Tetrakis(dimethylamido)hafnium adsorbed on a full inhibitor layer of 1-hexene (bound by BuCHCH2 → C6H11* + ½ H2; 3.4 per nm²), less one molecule per cell, on clean W(110) (1.48 nm² supercell) was studied in r²SCAN+rVV10, where its minimum interatomic distance between H of the adsorbed molecule and W of the substrate surface equals 2.58 Å, its Δz of the precursor's Hf from the undisturbed layer's top heavy atom, positive above it equals 0.8 Å and its sum of the Bader net atomic charges over the adsorbed molecule equals -0.02 e.
Within r²SCAN+rVV10, bis(ethylcyclopentadienyl)ruthenium adsorbed on a full inhibitor layer of butanethiol (bound by BuSH → C4H9S* + ½ H2; 5.0 per nm²), less one molecule per cell, on Mo(110), with half a layer of O in threefold hollows (2×1) (1.82 nm² cell) (remark: not checked against measurements; a better pose may have been missed; the reference layer relaxed to a lower form) is found to have a molecular E_ads, negative for exothermic adsorption of -0.65 eV.
Tris(cyclopentadienyl)lanthanum adsorbed on a full inhibitor layer of aniline (bound by aniline → C6H6N* + ½ H2; 4.5 per nm²) on bare TiN(100) (1.78 nm² cell, gas at 10 Pa) was studied in transition-state theory on optB88-vdW//r²SCAN+rVV10 (remark: not checked against measurements; its electronic state is in doubt; with estimated vibrations), where its log10 θ_mol,eq (fractional, non-reactive) at 250 °C equals -5.0.
Within transition-state theory on optB88-vdW//r²SCAN+rVV10, the reaction O-[C6H12BO2]* + Hf(NMe2)4 → O-Hf(NMe2)3* + [C6H12BO2]NMe2 (Hf(NMe2)4 = tetrakis(dimethylamido)hafnium) at a full inhibitor layer of pinacolborane (bound by HBpin + H* → BC6H12O2* + H2; 3.3 per nm²) on amorphous HfO2 with 6.7 OH per nm² (1.19 nm² cell, gas at 10 Pa) (remark: not checked against measurements; from a constrained structure, not a true saddle; one patch of a glass that a learned potential made; the final products' energy is unknown; with estimated vibrations) is found to have a log10 of the net rate per site in s⁻¹ at 150 °C, for this reaction in the absence of competing ones of -79.7, a log10 of the net rate per site in s⁻¹ at 250 °C, for this reaction in the absence of competing ones of -66.0 and a log10 of the net rate per site in s⁻¹ at 350 °C, for this reaction in the absence of competing ones of -56.6.
Within transition-state theory on rev-vdW-DF2//r²SCAN+rVV10, tricarbonyl(trimethylenemethane)ruthenium adsorbed on a full inhibitor layer of aniline (bound by aniline + OH* → C6H6N* + H2O; 2.7 per nm²) on model native oxide of Mo: a-MoO₃, 4.1 OH nm⁻² (1.46 nm² supercell) (remark: not checked against measurements; one patch of a glass that a learned potential made; with estimated vibrations) is found to have an Arrhenius parameter E_a of molecular desorption at 250 °C of 0.58 eV, a base-10 logarithm of the rate constant for desorption of the intact molecule in s⁻¹ at 150 °C of 10.6, a base-10 logarithm of the rate constant for desorption of the intact molecule in s⁻¹ at 250 °C of 12.0 and a base-10 logarithm of the rate constant for desorption of the intact molecule in s⁻¹ at 350 °C of 12.9.
The reaction CoCp(CO)2 → Co(CO)2* + C5H5* (CoCp(CO)2 = dicarbonyl(cyclopentadienyl)cobalt) at a full inhibitor layer of (dimethylamino)trimethylsilane (bound by SiMe3(NMe2) → SiC5H14N* + ½ H2; 2.0 per nm²) on clean Co(0001) (1.47 nm² supercell) was studied in optB88-vdW//r²SCAN+rVV10 (remark: not checked against measurements; other bonds change too; the inhibitors move aside, over an unknown barrier), where its energy of the adsorbed products relative to the separated reactants equals -1.01 eV.
Within optB88-vdW//r²SCAN+rVV10, the reaction HfCp2Me2 → Hf(C5H5)Me2* + C5H5* (HfCp2Me2 = bis(cyclopentadienyl)dimethylhafnium) at a full inhibitor layer of acetic acid (bound by AcOH → C2H3O2* + ½ H2; 7.6 per nm²) on clean Ru(0001) (1.57 nm² supercell) (remark: not checked against measurements; a structure isn't fully relaxed; a surface atom is drawn up, over an unknown barrier; the inhibitors move aside, over an unknown barrier; the top may be a constrained point on the way into the layer) is found to have a transition-state level, with the zero of energy at the separated reactants of 6.06 eV.
The reaction Mo(NtBu)2(NMe2)2 → Mo(NtBu)2(NMe2)* + NMe2* (Mo(NtBu)2(NMe2)2 = bis(tert-butylimido)bis(dimethylamido)molybdenum) on disordered RuO₂ layer on Ru(0001), with 3.8 OH per nm² (a model of ruthenium's native oxide) (1.57 nm² supercell, gas pressure 10 Pa) was studied in transition-state theory on rev-vdW-DF2//r²SCAN+rVV10 (remark: this method missed its lab check on sticking probabilities; includes a change of the surface's moments; its electronic state is in doubt; one patch of a glass that a learned potential made; with estimated vibrations), where its log10 of the forward rate constant from the adsorbed state (s⁻¹) at 250 °C equals -5.3.